P substituting for Al at the Σ3 (111)[1-10] symmetric tilt grain boundary in CsCl-type NiAl (7.04 solute atoms per nm²) was studied in PBEsol + Landauer transport (remark: the same calculation in r2SCAN missed its lab check on pure metals' clean boundaries; may not be converged), where its excess specific resistance relative to the clean boundary equals 0.724 fΩ m², its AR equals 1.40 fΩ m², its average probability of electron reflection equals 60.4 % and its Landauer G/A equals 0.4301 ×10¹⁵ S/m².

Within PBEsol + Landauer transport, S at the Σ3 (111)[1-10] symmetric tilt grain boundary (coherent twin) in fcc Cu (substituting for Cu, 1.51 solute atoms per nm²) (remark: the same calculation in r2SCAN missed its lab check on pure metals' clean boundaries; the solute hardly binds there; the solute's site lies off the boundary plane; may not be converged) is found to have an excess specific resistance relative to the clean boundary of 0.215 fΩ m², an AR of 0.242 fΩ m², an average probability of electron reflection of 21.2 % and a Landauer G/A of 0.8778 ×10¹⁵ S/m².

an N atom in an interstitial site of the asymmetric 70° (10 -6 -4 1)/(8 -6 -2 -9) GB in hcp Ru (stability rank 3 (of 130 sites, from the most stable down) by ML interatomic potential, 0.99 solute atoms per nm² of area) was studied in LAK + Landauer transport (remark: the same calculation in r2SCAN missed its lab check on pure metals' clean boundaries), where its excess specific resistance relative to the clean boundary equals 0.032 fΩ m², its AR equals 0.797 fΩ m², its 1 − T̄ for electrons incident from the (10 -6 -4 1) grain (T̄ = mean transmission probability) equals 52.9 %, its 1 − T̄ for electrons incident from the (8 -6 -2 -9) grain (T̄ = mean transmission probability) equals 58.6 % and its Landauer G/A equals 0.6992 ×10¹⁵ S/m².

N_i in bcc Mo at the asymmetric Σ75 GB (3 -4 0)/(2 -11 10), 52.2° (stability rank 76 (of 147 sites, from the most stable down) by ML interatomic potential, 0.67 solute atoms per nm² of area) was studied in LAK + Landauer transport (remark: the same calculation in r2SCAN missed its lab check on pure metals' clean boundaries), where its excess specific resistance relative to the clean boundary equals 0.019 fΩ m², its AR equals 1.02 fΩ m², its 1 − T̄ for electrons incident from the (3 -4 0) grain (T̄ = mean transmission probability) equals 54.0 %, its 1 − T̄ for electrons incident from the (2 -11 10) grain (T̄ = mean transmission probability) equals 53.3 % and its Landauer G/A equals 0.5270 ×10¹⁵ S/m².

Cu at the Σ3(111)[1-10] coherent twin boundary in fcc Rh (sitting substitutionally on Rh positions, solute excess counted as 3.2 solute atoms per nm²) was studied in PBEsol + Landauer transport (remark: the same calculation in r2SCAN missed its lab check on pure metals' clean boundaries; may not be converged), where its excess specific resistance relative to the clean boundary equals 0.136 fΩ m², its AR equals 0.214 fΩ m², its average probability of electron reflection equals 32.1 % and its Landauer G/A equals 1.498 ×10¹⁵ S/m².